Calculated properties

compound	space group	system	method	remark	result
lead titanium oxide	R3̄c	-	M08-SO	-	median optical excitation energy 10.31 eV
NbIrGe	P4̄2m	-	PET-OMat-S (machine-learned potential)	-	second-order elastic constant C44 60.39 GPa; νH 0.338; longitudinal sound speed in the polycrystalline material 4.863 km s⁻¹; aggregate shear-wave velocity VS 2.408 km s⁻¹; Debye temperature from elastic wave velocities 303.2 K
Y₃Pt₃Sn	Cmcm	-	r2SCAN	doubtful: it relaxed to a cell whose proportions differ from the given one's by over 8%	electronic DOS in a window of about ±0.4 eV centered on the Fermi energy 0.574 states/eV per atom
C₂H₄Sb₄	P2₁/c	-	r2SCAN	-	computed energy gap 0.00 eV
HfZrSe₁₀	Amm2	(001) in-plane biaxial strain of -3.6%	r²SCAN+D3(BJ)	-	a 11.89 Å; b lattice parameter 3.560 Å; c-axis lattice parameter 13.92 Å; density ρ 5.970 g/cm^3; mean NN distance 2.528 Å; shortest Hf–neighbor distance in the first coordination shell 2.687 Å
AgCu₂Al₄	Cmmm	-	PET-OMat-S (machine-learned potential)	-	heat of formation -0.07 eV per atom
Ta₄TiC₅	R3̄m	-	PBEsol	-	heat of formation -0.76 eV per atom
AgGa2S3Br	Cm	-	PET-MAD-S 1.6 (machine-learned potential)	-	lowest zone-center optical phonon frequency (negative if imaginary) 33.01 1/cm
InGa6N7	R3m	-	MACE-MPA-0 (machine-learned potential)	-	lowest zone-center optical phonon frequency (negative if imaginary) 53.85 1/cm
Mg₃ZnHf₄Co₆	Pm	-	PBEsol	-	heat of formation -0.09 eV per atom
FeCo₄Ni₈	C2/m	under an applied pressure of 6 GPa	PBEsol	-	net magnetization 1.09 μ_B/atom
IrAgCuAl₅	P3m1	-	r2SCAN	-	average volume per atom 15.6 A^3/atom